compound	system	theory	remark	result
reaction Ru(acac)2(CO)2* → Ru(CH3C(O)CC(CH3)O)(acac)(CO)2* + H* on Al-terminated RuAl(100) precovered with 11.2 H per nm²	1.61 nm² cell, acac: acetylacetonate	r2SCAN+rVV10//rev-vdW-DF2	the same calculation in rev-vdW-DF2 missed its lab check on clean surfaces' barriers; the barrier may be far too high, as the path may not begin at the reactant's lowest pose	forward activation barrier from the adsorbed reactant 2.20 eV; change in transition-state energy from the clean surface, with both energies relative to the gas -0.21 eV
reaction Ir(MeCp)(cod)* → Ir(cod)* + (MeCp)* on Ir(211) precovered with 1.1 (MeCp) per nm²	1.82 nm² cell, cod: 1,5-cyclooctadiene	rev-vdW-DF2	this method missed its lab check on clean surfaces' barriers; an adsorbate's ring lies on the surface, and has nearly left its metal	forward activation barrier from the adsorbed reactant 0.11 eV
the reaction CH3CH(CH3)NCHCH* → CH3C(CH3)NCHCH* + H* on Al-terminated NiAl(100)	-	r2SCAN+rVV10//rev-vdW-DF2	the same calculation in rev-vdW-DF2 missed its lab check	forward activation barrier from the adsorbed reactant 0.97 eV
elementary step WF6* → WF5* + F* on the Si termination of tetragonal WSi2(112) at 18.5 nm⁻² W precoverage	in-plane cell area 1.24 nm²	RPBE//rev-vdW-DF2	an adsorbed state may be short-lived; it may split as it lands; the layer is metastable; only an estimate, as no saddle converged	forward activation barrier from the adsorbed reactant 0.00 eV